Calculated properties

We ran DFT-r2SCAN on BaSr2Lu4O9 (space group R3) and found that its hole mass (harmonic mean over directions) is 1.211 m_e, its highest zone-centre vibration of the computed cell is 696.4 cm⁻¹ and its energy of mixing from Ba3Lu4O9 and Sr3Lu4O9 in the R3 structure is -12.62 meV/atom.
When Cu3AlNi2 (space group P3m1) is calculated with DFT-PBEsol, the density of states within about 0.2 eV of the Fermi level is 0.701 states/eV per atom, the spin polarisation near the Fermi level is -21.95 %, the shear modulus (Hill average) is 65.01 GPa, the Young's modulus (Hill average) is 172.8 GPa, the elastic constant C11 is 251.2 GPa and the elastic constant C12 is 135.2 GPa.